Simulation summary

crystal	space group	system	functional	calculated band gap [eV]
Sc$_3$C$_2$F	P-3m1	(11-20) face, d$_{slab}$ = 9.9 Å	HSE06	1.27
TiSe	Pnma	(001) surface, 6.2 Å film	r2SCAN	0.00
B1 NaH	-	(110) face, d$_{slab}$ = 5.1 Å	revPBE	2.35
HfMoN$_2$	P-6m2	(11-20) face, d$_{slab}$ = 7.2 Å	PBEsol	0.00
Co$_5$AgPd	P2$_1$/m	-	PBE	0.00
SnCd2Se2Te	P-3m1	(11-20) surface, 6.3 Å film	PBE+D3	0.00
LiSbF$_2$Br$_2$	Pmn2$_1$	-	PBEsol	2.80
Fe	-	(001) film, about 10 Å thick, with Co for the outermost Fe	PBEsol	0.00